Simulation summary

When the reaction Mo(PhEt)2(g) + 2 chd(g) → Mo(s) + 2 cyclo[C(CHCH2)CHCHCHCHCH](g) + 2 cyclo[CH2CH2CH2CH2CHCH](g) (PhEt: ethylbenzene, chd: 1,3-cyclohexadiene) is calculated with CCSD(T) with measured sublimation enthalpies, the change in enthalpy on reaction, ΔH, at 298 K is -1.29 eV. When the reaction Ru(CH3)Cp(CO)2(g) + CH3CH2OH(g) → Ru(s) + CpH(g) + CH3CHO(g) + 2 CO(g) + CH4(g) is calculated with CCSD(T) with measured sublimation enthalpies, the change in enthalpy on reaction, ΔH, at 298 K is 1.15 eV.